Calculations on the (100) surface plane of Ni2InSn2 (space group Pmmn, no. 59) (4.4 Å thick film) with DFT (PBEsol) yield a surface energy of 0.89 J/m2. Calculations on the (10-10) surface plane of BaCu2Al (space group R-3m, no. 166) (6.2 Å thick film) with DFT (PBEsol) yield a surface energy of 1.13 J/m2. Calculations on the (111) surface plane of Ti3Sb (space group Pm-3m, no. 221) (11.8 Å thick film) with r2SCAN meta-GGA (remark: doubtful: it includes the strain energy of another functional's geometry) yield a surface energy of 1.40 J/m2. Calculations on the (0001) surface of Cu3In2 (space group P-3m1) (21.5 Å film) with DFT (PBEsol) yield a surface energy of 1.11 J/m2. With SevenNet-0 (machine-learned potential), we obtain for the (010) surface of AgZnGaS3 (space group Cm) (3.8 Å film) a surface energy of 0.24 J/m2. With MEAM (force field), we obtain for the (010) surface plane of CoCu7 (space group P21/m, no. 11) (3.7 Å thick film) a surface energy of 1.45 J/m2. Calculations on the (100) surface plane of Nb2Ir2In (space group P4/mbm, no. 127) (7.7 Å thick film) with BEEF-vdW yield a surface energy of 2.18 J/m2. Calculations on the (010) surface of orthorhombic ZnSnN2 (space group Pna21) (10.1 Å film) with DFT (PBEsol) yield a surface energy of 1.56 J/m2. Calculations on the (10-10) surface of UOs2 (space group P63/mmc) (14.0 Å film) with r2SCAN meta-GGA yield a surface energy of 2.65 J/m2. With HSE06 hybrid DFT, we obtain for the (010) surface plane of Cu2GeO3 (space group Cc, no. 9) (10.6 Å thick film) a surface energy of 0.86 J/m2. With MACE-MPA-0 (machine-learned potential), we obtain for the (100) surface of K2CdCl4 (space group C2/m) (22.9 Å film) a surface energy of 0.20 J/m2. Calculations on the (001) surface plane of TiNb10 (space group C2/m, no. 12) (18.5 Å thick film) with r2SCAN meta-GGA yield a surface energy of 2.54 J/m2. Calculations on the (110) surface plane of MgC2 (magnesium acetylide) (space group P42/mnm, no. 136) (13.9 Å thick film) with PET-MAD-S 1.6 (machine-learned potential) yield a surface energy of 0.82 J/m2. With optB88-vdW, we obtain for the (110) surface plane of Sc5Ru4Rh (space group P4/mmm, no. 123) (6.7 Å thick film) (remark: doubtful: it includes the strain energy of another functional's geometry) a surface energy of 2.11 J/m2. With HSE06 hybrid DFT, we obtain for the (110) surface plane of Rh2ZnGe (space group P4/mmm, no. 123) (6.4 Å thick film) (remark: doubtful: it includes the strain energy of another functional's geometry) a surface energy of 1.31 J/m2. With optB88-vdW, we obtain for the (100) surface plane of Ti3TaW4 (space group Cmm2, no. 35) (7.9 Å thick film) (remark: doubtful: it includes the strain energy of another functional's geometry) a surface energy of 2.91 J/m2. Calculations on the (110) surface plane of Hf2FeCu (space group P4/mmm, no. 123) (4.4 Å thick film) with HSE12 (remark: doubtful: it includes the strain energy of another functional's geometry) yield a surface energy of 1.78 J/m2. With DFT (PBEsol), we obtain for the (311) surface of ScRh3 (space group Pm-3m) (7.0 Å film) a surface energy of 2.46 J/m2. With r²SCAN+rVV10, we obtain for the (101) surface plane of delta′-dititanium nitride (14.9 Å thick film) (remark: doubtful: it includes the strain energy of another functional's geometry) a surface energy of 2.86 J/m2. With HISS, we obtain for the (110) surface plane of BaAg2SiSe2Te2 (space group Fmm2, no. 42) (14.5 Å thick film) (remark: doubtful: it includes the strain energy of another functional's geometry) a surface energy of 0.22 J/m2. With DFT (PBEsol), we obtain for the (010) surface plane of BeCdSe2 (space group Pmc21, no. 26) (20.9 Å thick film) a surface energy of 0.42 J/m2. With DFT-LDA, we obtain for the (001) surface plane of YCo4Sn2Ge4 (space group I-42m, no. 121) (4.2 Å thick film) (remark: doubtful: it includes the strain energy of another functional's geometry) a surface energy of 1.82 J/m2. With PET-MAD-S 1.6+D3(BJ) (machine-learned potential), we obtain for the (001) surface plane of IrSbAs (space group P21/c, no. 14) (5.9 Å thick film) a surface energy of 1.46 J/m2. Calculations on the (10-10) surface plane of Ti3Ni3GeSi2 (space group P-62m, no. 189) (10.5 Å thick film) with MACE-MPA-0 (machine-learned potential) yield a surface energy of 2.59 J/m2. With HISS, we obtain for the (100) surface plane of SrAg4Ge2 (space group Cmmm, no. 65) (6.6 Å thick film) (remark: doubtful: it includes the strain energy of another functional's geometry) a surface energy of 0.96 J/m2. With HSE06 hybrid DFT, we obtain for the (001) surface plane of Nb4Au (space group C2/m, no. 12) (10.8 Å thick film) (remark: doubtful: it includes the strain energy of another functional's geometry) a surface energy of 2.31 J/m2. With r2SCAN meta-GGA, we obtain for the (100) surface of YbCeSe3 (space group Cmcm) (8.0 Å film) a surface energy of 0.76 J/m2. With DFT-LDA, we obtain for the (110) surface plane of Ag4Zn5Al (space group P4/mmm, no. 123) (5.9 Å thick film) (remark: doubtful: it includes the strain energy of another functional's geometry) a surface energy of 1.26 J/m2. Calculations on the (010) surface plane of MgZn3SeTe3 (space group Cm, no. 8) (8.5 Å thick film) with DFT-LDA (remark: doubtful: it includes the strain energy of another functional's geometry) yield a surface energy of 0.41 J/m2. With HISS, we obtain for the (001) surface plane of Bi5Se8 (space group F-43m, no. 216) (6.0 Å thick film) (remark: doubtful: it includes the strain energy of another functional's geometry) a surface energy of 0.13 J/m2. Calculations on the (010) surface plane of MgPd3P (space group P21/m, no. 11) (3.9 Å thick film) with r2SCAN meta-GGA yield a surface energy of 1.00 J/m2. With HSEsol, we obtain for the (11-20) surface plane of LaFe (space group R-3m, no. 166) (3.9 Å thick film) (remark: doubtful: it includes the strain energy of another functional's geometry) a surface energy of 1.01 J/m2.